Calculations on Cs₂La₂Bi₂S (cesium lanthanum bismuth sulfide) (space group I4/mmm) with DFT (r2SCAN) yield a N(E) within ~0.2 eV of E_F of 0.458 states/eV per atom.
With MS-PBEl, we obtain for the Lu-Co compound LuCo (space group Cmcm) (remark: doubtful: the average over energy may be far from the value at the Fermi level itself, and can even change the other way) a N(E) within ~0.2 eV of E_F of 0.898 states/eV per atom.
Calculations on Fe1 Lu1 N1 Se1 (space group P4/mmm) with PBEsol+SOC (remark: not the ground state) yield a N(E) within ~0.2 eV of E_F of 1.025 states/eV per atom, a max. atomic spin moment m_s of 2.905 μ_B and a magnitude of the largest atomic orbital magnetic moment of 0.081 μ_B.
Calculations on LaAl2Si2 (space group P-3m1) with DFT (LDA) yield a N(E) within ~0.2 eV of E_F of 0.405 states/eV per atom.